Simulation summary

| Compound | Space group | Case | Method | Remark | Magnetic moment [μ_B/atom] |
|---|---|---|---|---|---|
| orthorhombic CsCoS2 | #71 | -2.4% uniaxial deformation along [001] | DFT (PBEsol) | - | 0.1 |
| trigonal CdHgMn2Te4 | #156 | - | PBEsol+SOC | not the ground state | 1.2 |